Compound & Case & Theory & Remark & Result \\
\hline
MoF₆ on beta-Si₃N₄ (0001) having 6.0 OH/nm² plus 6.0 NH/nm² & coverage 0.67 per nm², intact & rev-vdW-DF2//r2SCAN+rVV10 & not checked against measurements; the surface is metastable, as it has a lower form; a bond of the surface opens & adsorbate binding energy E_b (more negative = stronger binding) -0.28 eV \\
H2 adsorbed on bare Cu2O(111) & coverage 0.81 per nm², intact & RPBE-D3//r2SCAN+rVV10 & distant slab atoms move, so it may depend on the cell's size; the surface is metastable, as it has a lower form & adsorbate binding energy E_b (more negative = stronger binding) -0.30 eV \\
Ru(101̄1) with adsorbed RuO₃ & - & RPBE//rev-vdW-DF2 & the same calculation in rev-vdW-DF2 missed its lab check & adsorption energy ΔE_ads (exothermic negative) -3.97 eV; ΔE_f (vs. Ru(s), H₂O(g), H₂(g)) 1.55 eV \\
Ta(NMe2)5 adsorbed on bare α-Al2O3(0001) & coverage 0.73 per nm², intact & ωB97M-V//r2SCAN+rVV10 & not checked against measurements; partly dissociated, with a bond stretched by over 18%; at best metastable, as a reacted form is lower in r2SCAN+rVV10 & adsorbate binding energy E_b (more negative = stronger binding) -2.86 eV \\
CH3NCCH2 adsorbed on Si-terminated NiSi2(111) & - & optB88-vdW//rev-vdW-DF2 & the same calculation in rev-vdW-DF2 missed its lab check & adsorption energy ΔE_ads (exothermic negative) -2.11 eV; energy of formation from CH₄(g), NH₃(g) and H₂(g) 2.92 eV \\
SiMeCl3 adsorbed on bare NiAl(110) & coverage 1.08 per nm², intact & r2SCAN+rVV10 in VASP & this method missed its lab check; at best metastable, as a reacted form is lower in r2SCAN+rVV10 & adsorbate binding energy E_b (more negative = stronger binding) -0.41 eV \\
N₂O on F-terminated monoclinic ZrO₂(1̄11), 18.0 F per nm² & coverage 0.75 per nm², intact & rev-vdW-DF2//r2SCAN+rVV10 & not checked against measurements; the surface is metastable, as it has a lower form & adsorbate binding energy E_b (more negative = stronger binding) -0.23 eV \\
cyclo[C(CHCH2)CHCHCHCHCH] adsorbed on Mo(321) & - & r2SCAN+rVV10//rev-vdW-DF2 & the same calculation in rev-vdW-DF2 missed its lab check & adsorption energy ΔE_ads (exothermic negative) -4.44 eV; ΔE_f [CH₄(g)/H₂(g) reference] 5.68 eV \\
AlMe2Cl adsorbed on Si0.5Ge0.5(100)-(2×1), with one Cl on each dimer atom & coverage 0.82 per nm², intact & ωB97M-V//r2SCAN+rVV10 & not checked against measurements; one random arrangement of the alloy; counts from the monomer, though the vapour can be largely dimers; at best metastable, as a reacted form is lower in r2SCAN+rVV10 & adsorbate binding energy E_b (more negative = stronger binding) -0.60 eV \\
RuO4 adsorbed on a free monolayer of MoS2, with one top S in 16 missing & coverage 0.72 per nm², intact & r2SCAN+rVV10 & not checked against measurements; at best metastable, as a reacted form is lower in r2SCAN+rVV10 & adsorbate binding energy E_b (more negative = stronger binding) -0.45 eV \\
HNMe2 adsorbed on hydroxylated hexagonal La2O3(0001), with 10.0 OH per nm² & coverage 0.83 per nm², intact & RPBE-D3//r2SCAN+rVV10 & not checked against measurements; one of several forms of this termination; the surface is metastable, as it has a lower form; a bond of the surface opens & adsorbate binding energy E_b (more negative = stronger binding) -0.69 eV \\
NF₃ adsorbate on the clean (110) face of rutile-structured TiO₂ & coverage 0.87 per nm², intact & ωB97M-V//r2SCAN+rVV10 & not checked against measurements; depends on the slab's thickness & adsorbate binding energy E_b (more negative = stronger binding) -0.50 eV \\
H₂O adsorbate on a bare m-HfO₂(1̄11) slab & coverage 0.76 per nm², intact & RPA+rSE@PBEsol//r2SCAN+rVV10 & not checked against measurements; at best metastable, as a reacted form is lower in r2SCAN+rVV10 & adsorbate binding energy E_b (more negative = stronger binding) -1.38 eV \\
GaMe3 adsorbed on hydroxylated wurtzite ZnO(0001), with 5.6 bridging OH per nm² & coverage 0.92 per nm², intact & ωB97M-V//r2SCAN+rVV10 & not checked against measurements; the slab has an unscreened polarization field; at best metastable, as a reacted form is lower in r2SCAN+rVV10; a bond of the surface opens & adsorbate binding energy E_b (more negative = stronger binding) -1.64 eV \\
AlMe2Cl adsorbed on the bare RuAl(110) surface & coverage 1.00 per nm², intact & vdW-DF2 & the same calculation in r2SCAN+rVV10 missed its lab check; counts from the monomer, though the vapour can be largely dimers; at best metastable, as a reacted form is lower in r2SCAN+rVV10 & adsorbate binding energy E_b (more negative = stronger binding) -1.04 eV \\
HCl adsorbed on Si-terminated CoSi2(111) precovered with 2.0 Co(Cp) per nm² & 1.49 nm² cell & RPBE//rev-vdW-DF2 & the same calculation in rev-vdW-DF2 missed its lab check on clean surfaces & adsorption energy ΔE_ads (exothermic negative) -0.10 eV \\
NEt3 adsorbed on amorphous SiO2 with 4.1 OH per nm² & coverage 0.69 per nm², intact & RPBE-D3//r2SCAN+rVV10 & the same calculation in r2SCAN+rVV10 missed its lab check; one small patch, and a learned potential made the glass; the surface is metastable, as it has a lower form; at best metastable, as a reacted form is lower in r2SCAN+rVV10 & adsorbate binding energy E_b (more negative = stronger binding) -1.03 eV \\
Rh(111) with adsorbed AlH₃ & - & rev-vdW-DF2 & this method missed its lab check & adsorption energy ΔE_ads (exothermic negative) -3.74 eV; formation energy with respect to solid Al and gas-phase H₂ -2.36 eV \\
Hf(OMe)4 adsorbed on bare α-MoO3(010) & coverage 0.77 per nm², intact & ωB97M-V//r2SCAN+rVV10 & not checked against measurements; counts from the monomer, though the vapour can be largely dimers & adsorbate binding energy E_b (more negative = stronger binding) -0.46 eV \\
trimethylaluminium adsorbed on the Si(110) surface with each topmost Si bonded to a single H & coverage 0.80 per nm², intact & HSE06-D3//r2SCAN+rVV10 & not checked against measurements; counts from the monomer, though the vapour can be largely dimers & adsorbate binding energy E_b (more negative = stronger binding) -0.55 eV \\
EtCOOH adsorbed on bare W(110) & coverage 0.88 per nm², intact & r2SCAN+rVV10 & this method missed its lab check & adsorbate binding energy E_b (more negative = stronger binding) -2.18 eV \\
HexSH adsorbed on TiN(111), with a full layer of O in the places of the next N, and H on one O in three & coverage 0.62 per nm², intact & rev-vdW-DF2 & not checked against measurements; an idealized termination & adsorbate binding energy E_b (more negative = stronger binding) -0.91 eV \\
C2H5SH(ads) on clean Al(111) & coverage 0.91 per nm², intact & rev-vdW-DF2 & the same calculation in r2SCAN+rVV10 missed its lab check & adsorbate binding energy E_b (more negative = stronger binding) -0.56 eV \\
SiH2I2 adsorbed on a free sheet of graphene & coverage 0.77 per nm², intact & rev-vdW-DF2//r2SCAN+rVV10 & not checked against measurements & adsorbate binding energy E_b (more negative = stronger binding) -0.41 eV \\
SiCl₄ on fluorinated bixbyite In₂O₃(111) (10.1 F/nm²) & coverage 0.56 per nm², intact & r2SCAN+rVV10 & not checked against measurements; one of several forms of this termination; at best metastable, as a reacted form is lower in r2SCAN+rVV10; a bond of the surface opens & adsorbate binding energy E_b (more negative = stronger binding) -0.72 eV \\
Al(N(CH₃)₂)2(acac)/IrAl(110) (Al/Ir-terminated) & acac: acetylacetonate & RPBE//rev-vdW-DF2 & the same calculation in rev-vdW-DF2 missed its lab check & adsorption energy ΔE_ads (exothermic negative) 0.25 eV; formation energy E_f with respect to solid aluminum and gaseous CH₄, H₂O, NH₃ and H₂ 9.11 eV \\
adsorbed MoF₆ on clean Pnma NiSi(010), with b the shortest cell edge & coverage 0.89 per nm², intact & vdW-DF2 & not checked against measurements; partly dissociated, with a bond stretched by over 18%; the thin slab distorts; the surface is metastable, as it has a lower form; at best metastable, as a reacted form is lower in r2SCAN+rVV10 & adsorbate binding energy E_b (more negative = stronger binding) -2.72 eV \\
atomic F adsorbed on Ge(100)-(2×1), with one SH and one H on each dimer, and every SH on the same side of the row & coverage 0.78 per nm² & ωB97M-V//r2SCAN+rVV10 & not checked against measurements; a bond of the surface opens & adsorbate binding energy E_b (more negative = stronger binding) -3.36 eV; adsorption energy relative to ½ F₂ -2.54 eV \\
Co(iPr-amd)2 adsorbed on Al/Co-terminated CoAl(110) & iPr-amd: N,N'-diisopropylacetamidinate & rev-vdW-DF2 & this method missed its lab check; the program warned about an electronic state & adsorption energy ΔE_ads (exothermic negative) -2.75 eV; formation energy ΔE_f with respect to solid cobalt and gaseous CH₄, NH₃ and H₂ 12.51 eV \\
TaBr₅/TaSi₂(101̄2) (Si-terminated) & - & rev-vdW-DF2 & this method missed its lab check; some starts fell apart, so it may be short-lived & adsorption energy ΔE_ads (exothermic negative) -2.17 eV; ΔE_f (vs. Ta(s), HBr(g), H₂(g)) -6.09 eV \\
cyclo[C(CH3)CH2CH2CH2CH] adsorbed on Si-terminated ZrSi2(021) (axes c < a < b) & - & r2SCAN+rVV10//rev-vdW-DF2 & the same calculation in rev-vdW-DF2 missed its lab check & adsorption energy ΔE_ads (exothermic negative) -1.24 eV; ΔE_f [CH₄(g)/H₂(g) reference] 4.70 eV \\
CH₄ on unpassivated, bare Ta(110) & coverage 0.81 per nm², intact & rev-vdW-DF2 & the same calculation in r2SCAN+rVV10 missed its lab check & adsorbate binding energy E_b (more negative = stronger binding) -0.11 eV \\